At the DFT (PBEsol) level, the band of the Si-H stretch of SiH bonded to three Si (3 modes per cell) at the reacting site after the step SiH2Cl2(g) → SiHCl2* + H* (at two bonded surface atoms (bare Si and bare Si)) on otherwise H-covered Si(110) (1.3 nm² cell) (remark: not checked against measurements; the product may have lower forms; rough, from few k-points) shows an in-plane IR intensity per cell (x + y) of 160 km/mol. At the r2SCAN+rVV10 level, the band of the rock of CH3 bonded to Si (the lower in wavenumber of 2 such; 2 modes per cell) on amorphous SiO2 with 4.1 Si-CH3 per nm² (1.5 nm² cell) (remark: not checked against measurements; one small patch, and a learned potential made the glass) shows an infrared intensity I⊥ (per cell, field perpendicular to the surface plane) of 1.4 km/mol.